Calculated properties

bare Cu(111) versus amorphous SiO2 with 4.1 OH per nm², initial uptake of isopropoxodimethylaluminium after the inhibitor acetylacetone (enol) (100 Pa; a layer with a one-molecule gap in each cell wherever it stays), precursor at 10 Pa by transition-state theory on r2SCAN+rVV10 (no better than guessing on published processes) (remark: this method missed its lab check on sticking probabilities; first steps on ideal surfaces, not a film's selectivity; one patch of a glass that a learned potential made; the limits are for a further step that takes 1 s or no time; the reference surface relaxed to a lower form; the slab has a lower form; this approach missed its lab check on selectivity; uptake on Cu(111) is rough; uptake on SiO2 may be too high) => lower bound on log10(r_uptake on Cu(111) / r_uptake on SiO2) at 250 °C -6.7, lower bound on log10(r_uptake on Cu(111) / r_uptake on SiO2) at 350 °C -8.6, upper limit of the log10 uptake-rate ratio Cu(111)/SiO2 at 250 °C 0.0, upper limit of the log10 uptake-rate ratio Cu(111)/SiO2 at 350 °C 0.0